DFT results

rev-vdW-DF2//r2SCAN+rVV10 gives an inhibitor layer of (dimethylamino)trimethylsilane (bound by SiMe3(NMe2) + H* → SiC3H9* + C2H7N) on Si-OH/Ge-H-terminated Si0.5Ge0.5(100), every dimer having OH on its Si and H on its Ge, on alternate sides of the row (slab cell with a surface area of 1.22 nm²) (remark: r2SCAN+rVV10 missed its lab check on layers' densities and losses) a saturation coverage, until sites run out or further molecules gain over 0.5 eV less than the first of 3.3 molecules per nm².
RPBE//r2SCAN+rVV10 predicts that an inhibitor layer of octylphosphonic acid (bound by OctPO3H2 → PC8H18O3* + ½ H2) on bare (100) face of TiN (slab cell with a surface area of 1.78 nm²) (remark: r2SCAN+rVV10 missed its lab check on layers' densities and losses; its electronic state is in doubt; the layer may not be full) has a saturation coverage, until sites run out or further molecules gain over 2.0 eV less than the first of 5.0 molecules per nm².
rev-vdW-DF2//r2SCAN+rVV10 gives an inhibitor layer of butylsilane (bound by SiH3(nBu) + H* → SiC4H11* + H2) on amorphous HfO2 surface bearing 6.7 OH groups per nm² (slab cell with a surface area of 1.19 nm²) (remark: r2SCAN+rVV10 missed its lab check on layers' densities and losses; one patch of a glass that a learned potential made; this layer may not form) a saturation coverage, until sites run out or further molecules gain over 0.6 eV less than the first of 4.2 molecules per nm².
RPBE//r2SCAN+rVV10 gives an inhibitor layer of acetic acid (bound by AcOH → C2H3O2* + ½ H2) on clean distorted cubic-phase TaN(100) (slab cell with a surface area of 1.54 nm²) (remark: r2SCAN+rVV10 missed its lab check on layers' densities and losses; its electronic state is in doubt; r2SCAN+rVV10's magnetism here may be an artefact) a saturation coverage, until sites run out or further molecules gain over 1.3 eV less than the first of 5.2 molecules per nm².
optB88-vdW//r2SCAN+rVV10 predicts that an inhibitor layer of trimethoxy(propyl)silane (bound by Si(nPr)(OMe)3 + H* → SiC5H13O2* + CH4O) on wurtzite-type CoO(0001) surface with a bridging OH coverage of 5.7 nm⁻² (model of the native oxide of Co) (slab cell with a surface area of 1.40 nm²) (remark: r2SCAN+rVV10 missed its lab check on layers' densities and losses; this method nearly closes the oxide's gap) has a saturation coverage, until sites run out or further molecules gain over 1.0 eV less than the first of 2.8 molecules per nm².